Relaxed structures from a DFT study of Nb at the coincidence interface of Mo(110) with two sheets of graphene

They can include metastable forms and reference structures, such as a clean host or a free molecule. Learned potentials proposed many of the starting structures, and made any amorphous part.

A periodic cell (C88Mo95Nb), relaxed in r2SCAN+rVV10 with the first 60 atoms held:
184
Lattice="1.8149 10.2666 0 -9.9819 5.1333 0 1.5356 -0.8638 19.158" pbc="T T T"
C -5.473 10.73 13.515
C -4.086 11.024 13.556
C -4.894 8.398 13.664
C -3.52 8.694 13.7
C -5.863 9.403 13.68
C -3.122 10.023 13.72
C -6.438 11.729 13.681
C -6.036 13.057 13.738
C -4.665 13.352 13.743
C -3.699 12.345 13.768
C -5.284 7.086 13.942
C -6.088 4.4 14.004
C 2.191 6.304 14.019
C -2.564 7.698 13.98
C -7.204 9.109 14.049
C -6.99 14.052 14.034
C -4.173 2.376 14.132
C -4.732 4.732 14.127
C -8.411 5.111 14.133
C -7.046 5.419 14.098
C -4.325 6.07 14.054
C -2.96 6.374 14.087
C -6.639 6.76 14.107
C -1.772 10.313 14.091
C 1.794 4.966 14.169
C 1.209 7.289 14.19
C -7.604 7.77 14.231
C -1.184 7.99 14.183
C 1.611 8.627 14.218
C -0.783 9.33 14.216
C 0.599 0.989 14.321
C -1.795 1.696 14.327
C 0.995 2.318 14.279
C -3.769 3.719 14.279
C -2.386 4.034 14.284
C 0.403 4.657 14.289
C -1.989 5.363 14.285
C -0.193 6.996 14.263
C 0.618 9.624 14.3
C -1.373 11.651 14.26
C -0.797 0.695 14.408
C -1.396 3.029 14.396
C 0.005 3.324 14.389
C -0.593 5.658 14.356
Mo -6.158 7.075 16.447
Mo 1.085 1.962 16.542
Mo -7.962 4.524 16.469
Mo -5.227 4.489 16.457
Mo -2.489 4.467 16.54
Mo -3.43 7.044 16.461
Mo 2.043 7.047 16.482
Mo -0.707 7.073 16.534
Mo -7.042 9.609 16.457
Mo -4.327 9.641 16.536
Mo -1.64 9.649 16.503
Mo 1.114 9.608 16.546
Mo -5.235 12.199 16.531
Mo -2.529 12.222 16.48
Mo -1.604 1.899 16.568
Mo 0.206 4.518 16.552
Mo -0.409 2.795 1.741
Mo -9.489 5.36 1.736
Mo -6.773 5.368 1.732
Mo -4.053 5.369 1.746
Mo -1.319 5.363 1.749
Mo -7.675 7.928 1.729
Mo -4.959 7.934 1.737
Mo 0.489 7.932 1.744
Mo -8.581 10.497 1.738
Mo -5.867 10.495 1.731
Mo -3.14 10.489 1.748
Mo -0.42 10.498 1.743
Mo -6.772 13.065 1.731
Mo -4.054 13.063 1.735
Mo -3.144 2.8 1.752
Mo -2.23 7.924 1.752
Mo -1.324 1.513 3.968
Mo -7.672 4.084 3.957
Mo -4.951 4.091 3.966
Mo -2.223 4.082 3.973
Mo 0.49 4.08 3.967
Mo -8.582 6.649 3.961
Mo -3.131 6.644 3.975
Mo -0.413 6.646 3.974
Mo -5.863 6.655 3.96
Mo -6.769 9.211 3.961
Mo -4.044 9.208 3.963
Mo -1.322 9.203 3.981
Mo 1.394 9.22 3.964
Mo -7.682 11.784 3.959
Mo -4.951 11.782 3.952
Mo -2.227 11.78 3.962
Mo -5.862 10.497 6.139
Mo -6.771 13.071 6.148
Mo 0.503 0.234 6.187
Mo -3.126 2.808 6.189
Mo -0.409 2.784 6.204
Mo -6.766 5.374 6.183
Mo -4.05 5.369 6.196
Mo -1.346 5.368 6.233
Mo 1.376 5.356 6.182
Mo -7.689 7.922 6.186
Mo -4.93 7.913 6.189
Mo -2.221 7.927 6.22
Mo 0.494 7.942 6.214
Mo -3.12 10.502 6.174
Mo -0.399 10.508 6.207
Mo -4.027 13.077 6.166
Mo -1.331 1.503 8.326
Mo -2.214 4.029 8.323
Mo -7.685 4.117 8.33
Mo -4.927 4.051 8.341
Mo -5.88 6.645 8.35
Mo -6.775 9.207 8.31
Mo -4.072 9.253 8.331
Mo -7.642 11.761 8.317
Mo -4.965 11.828 8.287
Mo 0.493 4.097 8.407
Mo -0.359 6.647 8.405
Mo -8.607 6.666 8.391
Mo -1.333 9.247 8.39
Mo 1.411 9.197 8.38
Mo -2.229 11.76 8.372
Nb -3.1 6.652 8.63
C -6.619 10.515 10.435
C -6.026 8.181 10.508
C -5.217 10.811 10.456
C -4.818 12.138 10.522
C -7.213 12.853 10.525
C -5.815 13.144 10.473
C -7.236 4.211 10.586
C -5.836 4.51 10.626
C 0.99 6.062 10.595
C -6.43 6.842 10.616
C -4.628 8.481 10.591
C -7.021 9.178 10.557
C -4.226 9.806 10.555
C -2.841 10.118 10.559
C -7.608 11.519 10.56
C -3.423 12.453 10.553
C -4.845 3.525 10.735
C 1.573 3.737 10.724
C -8.227 5.21 10.716
C -5.441 5.853 10.686
C -7.83 6.547 10.724
C 0.023 7.074 10.697
C 0.434 8.417 10.732
C 1.798 8.729 10.741
C -1.88 9.106 10.719
C -2.434 11.46 10.689
C 0.59 4.726 10.813
C -3.664 7.479 10.847
C -2.298 7.774 10.826
C -0.523 9.436 10.84
C 0.382 -0.216 10.91
C 1.174 2.404 10.904
C -4.062 6.151 10.893
C -1.336 6.75 10.858
C -2.911 1.491 11.068
C -3.494 3.812 11.094
C -3.097 5.144 11.114
C -0.131 10.75 11.114
C -0.574 0.779 11.182
C -0.174 2.11 11.248
C -0.753 4.436 11.18
C -1.724 5.437 11.154
C -2.53 2.814 11.284
C -1.144 3.111 11.363
Mo -6.163 3.215 18.647
Mo -7.047 5.779 18.642
Mo -4.33 5.79 18.639
Mo -5.221 8.352 18.642
Mo 0.214 0.648 18.711
Mo -3.445 3.212 18.681
Mo -0.698 3.216 18.721
Mo 2.049 3.224 18.674
Mo -1.608 5.784 18.702
Mo 1.135 5.792 18.678
Mo -2.51 8.338 18.672
Mo 0.206 8.344 18.683
Mo 2.924 8.354 18.671
Mo -6.142 10.929 18.653
Mo -3.432 10.903 18.665
Mo -0.721 10.903 18.687

A periodic cell (C88Mo95Nb), relaxed in r2SCAN+rVV10 with the first 60 atoms held:
184
Lattice="1.8149 10.2666 0 -9.9819 5.1333 0 1.5356 -0.8638 19.158" pbc="T T T"
C -5.473 10.73 13.515
C -4.086 11.024 13.556
C -4.894 8.398 13.664
C -3.52 8.694 13.7
C -5.863 9.403 13.68
C -3.122 10.023 13.72
C -6.438 11.729 13.681
C -6.036 13.057 13.738
C -4.665 13.352 13.743
C -3.699 12.345 13.768
C -5.284 7.086 13.942
C -6.088 4.4 14.004
C 2.191 6.304 14.019
C -2.564 7.698 13.98
C -7.204 9.109 14.049
C -6.99 14.052 14.034
C -4.173 2.376 14.132
C -4.732 4.732 14.127
C -8.411 5.111 14.133
C -7.046 5.419 14.098
C -4.325 6.07 14.054
C -2.96 6.374 14.087
C -6.639 6.76 14.107
C -1.772 10.313 14.091
C 1.794 4.966 14.169
C 1.209 7.289 14.19
C -7.604 7.77 14.231
C -1.184 7.99 14.183
C 1.611 8.627 14.218
C -0.783 9.33 14.216
C 0.599 0.989 14.321
C -1.795 1.696 14.327
C 0.995 2.318 14.279
C -3.769 3.719 14.279
C -2.386 4.034 14.284
C 0.403 4.657 14.289
C -1.989 5.363 14.285
C -0.193 6.996 14.263
C 0.618 9.624 14.3
C -1.373 11.651 14.26
C -0.797 0.695 14.408
C -1.396 3.029 14.396
C 0.005 3.324 14.389
C -0.593 5.658 14.356
Mo -6.158 7.075 16.447
Mo 1.085 1.962 16.542
Mo -7.962 4.524 16.469
Mo -5.227 4.489 16.457
Mo -2.489 4.467 16.54
Mo -3.43 7.044 16.461
Mo 2.043 7.047 16.482
Mo -0.707 7.073 16.534
Mo -7.042 9.609 16.457
Mo -4.327 9.641 16.536
Mo -1.64 9.649 16.503
Mo 1.114 9.608 16.546
Mo -5.235 12.199 16.531
Mo -2.529 12.222 16.48
Mo -1.604 1.899 16.568
Mo 0.206 4.518 16.552
Mo -0.418 2.794 1.747
Mo -9.497 5.364 1.746
Mo -6.791 5.372 1.742
Mo -4.067 5.37 1.74
Mo -7.689 7.93 1.744
Mo -4.979 7.937 1.734
Mo -2.239 7.926 1.749
Mo 0.48 7.935 1.741
Mo -8.59 10.497 1.744
Mo -5.88 10.501 1.726
Mo -3.152 10.494 1.748
Mo -6.785 13.071 1.739
Mo -4.068 13.07 1.745
Mo -3.157 2.802 1.751
Mo -1.328 5.36 1.751
Mo -0.426 10.501 1.753
Mo -1.335 1.521 3.974
Mo -7.696 4.096 3.977
Mo -4.977 4.09 3.973
Mo -2.236 4.083 3.974
Mo 0.472 4.082 3.982
Mo -5.882 6.644 3.965
Mo -3.158 6.65 3.957
Mo -0.422 6.649 3.974
Mo -8.606 6.654 3.989
Mo -6.795 9.209 3.971
Mo -4.073 9.217 3.952
Mo -1.327 9.211 3.971
Mo 1.391 9.226 3.981
Mo -7.695 11.788 3.964
Mo -4.98 11.787 3.956
Mo -2.241 11.787 3.964
Mo -3.152 10.502 6.137
Mo 0.47 0.238 6.239
Mo -3.136 2.813 6.187
Mo -6.829 5.395 6.235
Mo -4.06 5.368 6.189
Mo -1.355 5.378 6.202
Mo 1.362 5.368 6.201
Mo -7.696 7.926 6.208
Mo -4.983 7.918 6.173
Mo -2.253 7.924 6.166
Mo 0.469 7.919 6.217
Mo -5.898 10.5 6.164
Mo -0.421 10.5 6.194
Mo -6.792 13.078 6.196
Mo -4.065 13.079 6.15
Mo -0.395 2.794 6.267
Mo -4.958 4.086 8.324
Mo 0.448 4.155 8.327
Mo -5.858 6.668 8.349
Mo -6.808 9.244 8.343
Mo -4.058 9.181 8.293
Mo -1.372 9.239 8.333
Mo -4.945 11.747 8.292
Mo -2.275 11.797 8.31
Mo -1.413 1.508 8.4
Mo -7.668 4.061 8.394
Mo -2.248 4.074 8.409
Mo -3.132 6.626 8.367
Mo -0.421 6.695 8.382
Mo 1.387 9.209 8.393
Mo -7.671 11.792 8.37
Nb -8.675 6.686 8.874
C -3.946 10.265 10.449
C -4.959 2.629 10.478
C -3.346 7.929 10.544
C -5.733 8.627 10.549
C -4.34 8.936 10.526
C -2.548 10.561 10.46
C -6.329 10.959 10.493
C -4.94 11.271 10.521
C -4.54 12.593 10.521
C -4.554 3.965 10.601
C -5.543 4.958 10.611
C -5.138 6.298 10.636
C -3.739 6.595 10.642
C -1.959 8.22 10.645
C -1.567 9.552 10.61
C -0.194 9.871 10.624
C -2.153 11.895 10.564
C -6.897 13.3 10.648
C -5.522 13.602 10.635
C -1.61 0.948 10.728
C -2.584 1.947 10.662
C -6.933 4.657 10.702
C -6.119 7.285 10.697
C 0.766 8.857 10.742
C -6.725 9.618 10.652
C -7.305 11.961 10.655
C -3.164 4.266 10.759
C -2.76 5.601 10.83
C 2.124 9.181 10.767
C -2.184 3.277 10.878
C 1.323 6.509 10.875
C -0.999 7.215 10.899
C 0.361 7.523 10.867
C 0.718 0.24 10.961
C -0.248 1.252 10.966
C -7.891 5.661 10.961
C -7.489 6.99 10.972
C -8.073 9.33 10.989
C 0.94 5.19 11.126
C -1.402 5.898 11.093
C -8.459 7.994 11.12
C 0.143 2.571 11.195
C -0.837 3.571 11.205
C -0.437 4.9 11.259
Mo -7.053 5.779 18.645
Mo -4.337 5.793 18.641
Mo -5.227 8.355 18.643
Mo 0.209 0.649 18.713
Mo -6.167 3.217 18.65
Mo -3.452 3.214 18.683
Mo -0.702 3.217 18.723
Mo 2.045 3.225 18.675
Mo -1.615 5.783 18.703
Mo 1.132 5.794 18.68
Mo -2.514 8.338 18.672
Mo 0.201 8.348 18.681
Mo 2.92 8.357 18.676
Mo -6.146 10.932 18.652
Mo -3.438 10.905 18.668
Mo -0.725 10.907 18.692

A periodic cell (C88Mo95Nb), relaxed in r2SCAN+rVV10 with the first 60 atoms held:
184
Lattice="1.8149 10.2666 0 -9.9819 5.1333 0 1.5356 -0.8638 19.158" pbc="T T T"
C -5.473 10.73 13.515
C -4.086 11.024 13.556
C -4.894 8.398 13.664
C -3.52 8.694 13.7
C -5.863 9.403 13.68
C -3.122 10.023 13.72
C -6.438 11.729 13.681
C -6.036 13.057 13.738
C -4.665 13.352 13.743
C -3.699 12.345 13.768
C -5.284 7.086 13.942
C -6.088 4.4 14.004
C 2.191 6.304 14.019
C -2.564 7.698 13.98
C -7.204 9.109 14.049
C -6.99 14.052 14.034
C -4.173 2.376 14.132
C -4.732 4.732 14.127
C -8.411 5.111 14.133
C -7.046 5.419 14.098
C -4.325 6.07 14.054
C -2.96 6.374 14.087
C -6.639 6.76 14.107
C -1.772 10.313 14.091
C 1.794 4.966 14.169
C 1.209 7.289 14.19
C -7.604 7.77 14.231
C -1.184 7.99 14.183
C 1.611 8.627 14.218
C -0.783 9.33 14.216
C 0.599 0.989 14.321
C -1.795 1.696 14.327
C 0.995 2.318 14.279
C -3.769 3.719 14.279
C -2.386 4.034 14.284
C 0.403 4.657 14.289
C -1.989 5.363 14.285
C -0.193 6.996 14.263
C 0.618 9.624 14.3
C -1.373 11.651 14.26
C -0.797 0.695 14.408
C -1.396 3.029 14.396
C 0.005 3.324 14.389
C -0.593 5.658 14.356
Mo -6.158 7.075 16.447
Mo 1.085 1.962 16.542
Mo -7.962 4.524 16.469
Mo -5.227 4.489 16.457
Mo -2.489 4.467 16.54
Mo -3.43 7.044 16.461
Mo 2.043 7.047 16.482
Mo -0.707 7.073 16.534
Mo -7.042 9.609 16.457
Mo -4.327 9.641 16.536
Mo -1.64 9.649 16.503
Mo 1.114 9.608 16.546
Mo -5.235 12.199 16.531
Mo -2.529 12.222 16.48
Mo -1.604 1.899 16.568
Mo 0.206 4.518 16.552
Mo -9.495 5.36 1.747
Mo -6.779 5.367 1.737
Mo -4.058 5.365 1.746
Mo -7.685 7.929 1.737
Mo -4.963 7.935 1.738
Mo -2.23 7.923 1.749
Mo -8.584 10.499 1.741
Mo -5.867 10.495 1.735
Mo -6.774 13.066 1.739
Mo -4.058 13.065 1.745
Mo -3.144 2.796 1.76
Mo -0.415 2.791 1.756
Mo -1.318 5.358 1.758
Mo 0.487 7.935 1.755
Mo -3.137 10.491 1.752
Mo -0.42 10.498 1.763
Mo -1.326 1.512 3.998
Mo -7.691 4.089 3.976
Mo -4.949 4.08 3.975
Mo -2.234 4.077 3.986
Mo 0.48 4.074 3.987
Mo -8.593 6.643 3.975
Mo -5.87 6.649 3.957
Mo -3.131 6.644 3.971
Mo -0.417 6.648 3.983
Mo -6.784 9.214 3.961
Mo -4.037 9.209 3.964
Mo -1.313 9.216 3.992
Mo 1.396 9.219 3.987
Mo -7.688 11.782 3.967
Mo -4.956 11.783 3.955
Mo -2.23 11.784 3.978
Mo -5.865 10.499 6.14
Mo -0.416 2.799 6.24
Mo -6.778 5.364 6.18
Mo -4.058 5.37 6.182
Mo -1.337 5.366 6.233
Mo 1.378 5.367 6.202
Mo -7.691 7.92 6.182
Mo -4.956 7.924 6.152
Mo -2.224 7.912 6.223
Mo 0.496 7.931 6.233
Mo -3.119 10.503 6.174
Mo -0.407 10.494 6.245
Mo -6.777 13.068 6.167
Mo -4.034 13.077 6.174
Mo 0.44 0.257 6.272
Mo -3.089 2.785 6.26
Mo -7.671 4.097 8.333
Mo -2.269 4.115 8.348
Mo -5.843 6.635 8.33
Mo -6.753 9.192 8.311
Mo -4.069 9.241 8.307
Mo -7.65 11.744 8.349
Mo -4.963 11.802 8.292
Mo -4.948 4.077 8.365
Mo 0.483 4.108 8.388
Mo -0.408 6.63 8.425
Mo -8.544 6.682 8.375
Mo -3.15 6.684 8.391
Mo -1.318 9.196 8.394
Mo 1.425 9.17 8.428
Mo -2.273 11.761 8.36
Nb -1.339 1.546 8.972
C -5.072 10.545 10.424
C -5.871 7.916 10.482
C -4.473 8.207 10.515
C -4.084 9.54 10.539
C -2.702 9.854 10.544
C -6.471 10.251 10.481
C -4.677 11.88 10.523
C -5.671 12.88 10.488
C -7.078 3.95 10.585
C -5.682 4.248 10.648
C -5.273 5.583 10.647
C -6.263 6.582 10.592
C -8.251 8.614 10.634
C -6.863 8.922 10.561
C -7.456 11.256 10.624
C -3.288 12.19 10.6
C -7.06 12.579 10.605
C -4.697 3.26 10.744
C -8.062 4.942 10.657
C 1.15 5.814 10.692
C -7.658 6.284 10.652
C -3.501 7.201 10.731
C -1.735 8.85 10.719
C -2.31 11.2 10.682
C 0.752 4.474 10.801
C -3.896 5.879 10.839
C 0.185 6.822 10.832
C -8.635 7.27 10.76
C -2.135 7.506 10.762
C 1.951 8.455 10.787
C 2.354 9.775 10.811
C -1.176 6.498 10.931
C 0.586 8.153 10.877
C -0.38 9.162 10.874
C -0.424 0.515 11.045
C -0.02 1.841 11.036
C -3.342 3.561 11.039
C 0.015 10.491 11.048
C -0.953 11.496 10.986
C -2.369 2.554 11.14
C -0.594 4.183 11.109
C -2.938 4.88 11.088
C -0.989 2.847 11.179
C -1.565 5.181 11.156
Mo -7.05 5.779 18.646
Mo -4.334 5.789 18.643
Mo -5.222 8.354 18.643
Mo 0.213 0.648 18.714
Mo -6.164 3.216 18.652
Mo -3.446 3.211 18.684
Mo -0.698 3.216 18.725
Mo 2.047 3.223 18.675
Mo -1.608 5.782 18.707
Mo 1.135 5.791 18.676
Mo -2.512 8.337 18.672
Mo 0.207 8.345 18.686
Mo 2.923 8.355 18.678
Mo -6.144 10.93 18.659
Mo -3.432 10.905 18.669
Mo -0.721 10.902 18.693

A periodic cell (C88Mo95Nb), relaxed in r2SCAN+rVV10 with the first 60 atoms held:
184
Lattice="1.8149 10.2666 0 -9.9819 5.1333 0 1.5356 -0.8638 19.158" pbc="T T T"
C -5.473 10.73 13.515
C -4.086 11.024 13.556
C -4.894 8.398 13.664
C -3.52 8.694 13.7
C -5.863 9.403 13.68
C -3.122 10.023 13.72
C -6.438 11.729 13.681
C -6.036 13.057 13.738
C -4.665 13.352 13.743
C -3.699 12.345 13.768
C -5.284 7.086 13.942
C -6.088 4.4 14.004
C 2.191 6.304 14.019
C -2.564 7.698 13.98
C -7.204 9.109 14.049
C -6.99 14.052 14.034
C -4.173 2.376 14.132
C -4.732 4.732 14.127
C -8.411 5.111 14.133
C -7.046 5.419 14.098
C -4.325 6.07 14.054
C -2.96 6.374 14.087
C -6.639 6.76 14.107
C -1.772 10.313 14.091
C 1.794 4.966 14.169
C 1.209 7.289 14.19
C -7.604 7.77 14.231
C -1.184 7.99 14.183
C 1.611 8.627 14.218
C -0.783 9.33 14.216
C 0.599 0.989 14.321
C -1.795 1.696 14.327
C 0.995 2.318 14.279
C -3.769 3.719 14.279
C -2.386 4.034 14.284
C 0.403 4.657 14.289
C -1.989 5.363 14.285
C -0.193 6.996 14.263
C 0.618 9.624 14.3
C -1.373 11.651 14.26
C -0.797 0.695 14.408
C -1.396 3.029 14.396
C 0.005 3.324 14.389
C -0.593 5.658 14.356
Mo -6.158 7.075 16.447
Mo 1.085 1.962 16.542
Mo -7.962 4.524 16.469
Mo -5.227 4.489 16.457
Mo -2.489 4.467 16.54
Mo -3.43 7.044 16.461
Mo 2.043 7.047 16.482
Mo -0.707 7.073 16.534
Mo -7.042 9.609 16.457
Mo -4.327 9.641 16.536
Mo -1.64 9.649 16.503
Mo 1.114 9.608 16.546
Mo -5.235 12.199 16.531
Mo -2.529 12.222 16.48
Mo -1.604 1.899 16.568
Mo 0.206 4.518 16.552
Mo -0.415 2.796 1.742
Mo -9.495 5.362 1.737
Mo -6.78 5.369 1.734
Mo -4.059 5.372 1.738
Mo -1.323 5.364 1.747
Mo -7.681 7.929 1.728
Mo -4.967 7.938 1.735
Mo -2.231 7.927 1.746
Mo 0.487 7.933 1.743
Mo -8.586 10.5 1.74
Mo -5.873 10.5 1.732
Mo -3.146 10.493 1.746
Mo -0.424 10.499 1.746
Mo -6.777 13.067 1.734
Mo -4.059 13.066 1.741
Mo -3.15 2.8 1.752
Mo -1.328 1.518 3.971
Mo -7.688 4.088 3.959
Mo -4.963 4.083 3.966
Mo -2.233 4.085 3.97
Mo 0.485 4.085 3.968
Mo -3.14 6.644 3.966
Mo -8.593 6.653 3.965
Mo -5.872 6.654 3.955
Mo -0.42 6.651 3.975
Mo -6.781 9.223 3.963
Mo -4.045 9.213 3.955
Mo -1.322 9.21 3.975
Mo 1.389 9.224 3.968
Mo -7.692 11.793 3.965
Mo -4.961 11.785 3.955
Mo -2.23 11.78 3.965
Mo -5.875 10.5 6.139
Mo 0.493 0.232 6.203
Mo -3.131 2.814 6.192
Mo -0.424 2.789 6.214
Mo -6.779 5.374 6.18
Mo -4.05 5.379 6.183
Mo -1.339 5.364 6.221
Mo 1.36 5.366 6.194
Mo -7.709 7.925 6.185
Mo -4.961 7.929 6.154
Mo -2.231 7.925 6.204
Mo 0.483 7.943 6.228
Mo -3.13 10.508 6.171
Mo -0.406 10.502 6.21
Mo -6.778 13.074 6.169
Mo -4.035 13.088 6.161
Mo -1.332 1.512 8.33
Mo -4.923 4.078 8.334
Mo -2.23 4.066 8.345
Mo -5.876 6.653 8.309
Mo -6.789 9.213 8.298
Mo -4.062 9.194 8.31
Mo -7.67 11.775 8.347
Mo -7.685 4.132 8.367
Mo 0.48 4.116 8.416
Mo -3.135 6.641 8.392
Mo -8.604 6.681 8.401
Mo -0.411 6.667 8.42
Mo -1.351 9.242 8.394
Mo 1.394 9.204 8.406
Nb -4.956 11.806 8.386
Mo -2.225 11.763 8.38
C -5.925 8.254 10.472
C -4.527 8.561 10.525
C -6.923 9.249 10.541
C -4.129 9.887 10.54
C -2.733 10.191 10.542
C -6.517 10.592 10.451
C -5.716 13.216 10.531
C -7.137 4.287 10.611
C -5.736 4.582 10.619
C -5.335 5.925 10.625
C -6.327 6.914 10.588
C -5.125 10.891 10.581
C -7.511 11.593 10.597
C -4.725 12.211 10.64
C -3.33 12.52 10.561
C -7.114 12.929 10.583
C -4.742 3.598 10.703
C 1.097 6.137 10.651
C -3.94 6.219 10.738
C -7.725 6.618 10.745
C -3.546 7.546 10.654
C -2.174 7.844 10.729
C -8.308 8.94 10.719
C -1.768 9.181 10.713
C -2.329 11.531 10.694
C 0.694 4.797 10.831
C -8.122 5.283 10.78
C 0.137 7.151 10.763
C 0.546 8.492 10.816
C 1.907 8.804 10.82
C 1.279 2.475 10.922
C -1.219 6.825 10.875
C -0.413 9.509 10.888
C 0.494 -0.143 11.009
C -3.382 3.89 11.037
C -2.983 5.218 11.037
C -2.806 1.563 11.074
C -1.617 5.514 11.142
C -0.463 0.851 11.249
C -0.648 4.509 11.186
C -0.024 10.824 11.154
C -0.065 2.184 11.279
C -2.424 2.89 11.262
C -1.041 3.185 11.364
Mo -6.164 3.216 18.649
Mo -7.05 5.779 18.643
Mo -4.333 5.792 18.636
Mo -5.224 8.354 18.642
Mo 0.212 0.649 18.71
Mo -3.448 3.213 18.681
Mo -0.7 3.218 18.72
Mo 2.047 3.225 18.673
Mo -1.61 5.785 18.702
Mo 1.134 5.793 18.677
Mo -2.513 8.339 18.672
Mo 0.204 8.347 18.684
Mo 2.922 8.355 18.673
Mo -6.144 10.931 18.652
Mo -3.435 10.904 18.665
Mo -0.724 10.905 18.689

A slab (C88Mo95Nb), relaxed in r2SCAN+rVV10 with the first 60 atoms held:
184
Lattice="1.8149 10.2666 0 -9.9819 5.1333 0 0 0 30.06" pbc="T T F"
C -5.473 10.73 9.573
C -4.086 11.024 9.614
C -4.894 8.398 9.722
C -5.863 9.403 9.737
C -6.438 11.729 9.739
C -3.52 8.694 9.757
C -3.122 10.023 9.778
C -3.699 12.345 9.825
C -6.036 13.057 9.795
C -4.665 13.352 9.801
C -5.284 7.086 10
C -2.564 7.698 10.038
C -6.088 4.4 10.061
C -4.325 6.07 10.112
C -2.96 6.374 10.145
C -7.204 9.109 10.107
C -1.772 10.313 10.148
C -7.791 11.437 10.077
C -6.99 14.052 10.092
C -4.173 2.376 10.19
C -4.732 4.732 10.185
C -8.411 5.111 10.191
C -7.046 5.419 10.156
C -6.639 6.76 10.165
C 1.209 7.289 10.248
C -1.184 7.99 10.241
C -8.188 10.099 10.226
C -3.769 3.719 10.337
C -2.386 4.034 10.342
C 0.403 4.657 10.347
C -1.989 5.363 10.343
C -0.193 6.996 10.321
C -8.987 7.451 10.337
C -7.604 7.77 10.289
C -0.783 9.33 10.274
C -1.373 11.651 10.318
C -8.371 13.76 10.276
C -1.795 1.696 10.385
C 0.005 3.324 10.447
C -0.593 5.658 10.414
C -9.383 6.122 10.379
C 0.618 9.624 10.358
C -0.797 0.695 10.466
C -1.396 3.029 10.454
Mo -7.962 4.524 12.526
Mo -5.227 4.489 12.514
Mo -3.43 7.044 12.519
Mo -6.158 7.075 12.505
Mo -7.042 9.609 12.515
Mo -7.939 12.18 12.54
Mo -2.529 12.222 12.537
Mo -1.604 1.899 12.626
Mo -2.489 4.467 12.597
Mo 0.206 4.518 12.61
Mo -8.897 7.095 12.6
Mo -0.707 7.073 12.592
Mo -4.327 9.641 12.594
Mo -1.64 9.649 12.56
Mo 1.114 9.608 12.603
Mo -5.235 12.199 12.588
C -4.536 9.739 6.491
C -3.16 10.047 6.535
C -5.516 10.746 6.481
C -5.113 12.077 6.527
C -4.938 8.411 6.592
C -2.183 9.041 6.614
C -6.89 10.438 6.573
C -7.868 11.445 6.631
C -2.759 11.376 6.621
C -3.739 12.382 6.615
C -7.466 12.775 6.636
C -6.092 13.082 6.616
C -7.506 4.14 6.748
C -0.235 7.012 6.745
C -3.959 7.407 6.685
C -2.585 7.712 6.673
C -6.309 8.107 6.701
C 0.166 8.341 6.723
C -7.289 9.113 6.701
C -0.812 9.348 6.709
C -8.442 13.78 6.735
C -5.156 3.439 6.765
C -6.134 4.445 6.791
C -5.732 5.774 6.829
C 0.744 6.006 6.752
C -4.359 6.083 6.813
C -1.609 6.707 6.781
C -6.709 6.782 6.826
C -0.412 10.674 6.813
C -1.393 11.679 6.796
C -8.042 15.106 6.844
C -0.855 0.711 6.915
C -2.808 2.739 6.922
C -3.787 3.745 6.887
C 0.344 4.681 6.872
C -8.483 5.144 6.854
C -3.383 5.076 6.896
C -2.009 5.382 6.899
C -8.081 6.474 6.904
C -8.657 8.809 6.864
C -0.452 2.04 6.992
C -1.434 3.046 6.998
C -1.029 4.376 6.96
C -9.059 7.481 6.953
Mo -6.163 3.215 14.707
Mo -3.447 3.211 14.74
Mo -7.051 5.777 14.701
Mo -4.332 5.79 14.697
Mo -2.513 8.336 14.733
Mo 0.204 8.344 14.738
Mo -7.935 8.356 14.732
Mo -5.225 8.351 14.701
Mo -8.848 10.924 14.735
Mo -6.142 10.929 14.713
Mo -3.436 10.902 14.723
Mo -0.723 10.904 14.747
Mo -7.06 13.487 14.735
Mo -0.7 3.216 14.78
Mo -9.772 5.78 14.767
Mo -1.61 5.782 14.76
Mo -1.616 1.932 16.974
Mo -7.955 4.497 16.955
Mo -5.246 4.501 16.955
Mo -2.526 4.503 16.964
Mo 0.213 4.498 16.972
Mo -8.86 7.061 16.964
Mo -6.141 7.063 16.953
Mo -3.432 7.066 16.953
Mo -0.698 7.06 16.972
Mo -7.05 9.631 16.961
Mo -4.335 9.632 16.952
Mo -1.616 9.626 16.964
Mo 1.108 9.634 16.973
Mo -7.957 12.202 16.961
Mo -5.239 12.197 16.953
Mo -2.523 12.2 16.965
Mo -6.149 3.218 19.189
Mo -3.43 3.217 19.193
Mo -0.702 3.215 19.191
Mo -9.773 5.782 19.191
Mo -7.055 5.782 19.192
Mo -4.331 5.781 19.191
Mo -1.613 5.781 19.19
Mo -7.957 8.346 19.193
Mo -5.239 8.345 19.188
Mo 0.205 8.348 19.193
Mo -2.518 8.35 19.188
Mo -8.868 10.91 19.2
Mo -6.145 10.914 19.187
Mo -3.428 10.916 19.188
Mo -0.704 10.919 19.201
Mo -7.054 13.479 19.189
Mo -1.613 1.927 21.424
Mo -7.957 4.502 21.42
Mo -5.241 4.5 21.421
Mo -2.507 4.488 21.438
Mo 0.208 4.502 21.424
Mo -8.88 7.074 21.438
Mo -6.146 7.062 21.42
Mo -3.43 7.06 21.419
Mo -0.703 7.066 21.423
Mo -7.051 9.631 21.422
Mo -4.332 9.628 21.419
Mo -1.613 9.627 21.421
Mo 1.113 9.63 21.424
Mo -7.959 12.202 21.421
Mo -5.24 12.201 21.419
Mo -2.522 12.198 21.422
Mo -6.139 10.92 23.55
Mo -6.152 3.215 23.552
Mo -3.456 3.208 23.552
Mo -9.776 5.753 23.551
Mo -7.048 5.777 23.556
Mo -4.34 5.785 23.556
Mo -1.612 5.809 23.551
Mo -5.235 8.347 23.552
Mo -2.52 8.349 23.552
Mo 0.205 8.348 23.554
Mo -7.931 8.354 23.552
Mo -8.868 10.92 23.554
Mo -3.433 10.909 23.55
Mo -0.705 10.908 23.555
Mo -7.053 13.48 23.552
Nb -0.703 3.214 23.697
